Computed values

Within r²SCAN-L, ordered BaSrSi₀.₅Ge₀.₅ [P-4m2] (remark: doubtful: it includes the strain energy of another functional's geometry) is found to have a BaSrSi–BaSrGe mixing energy (F-43m endmembers as reference) of -0.157 meV per atom.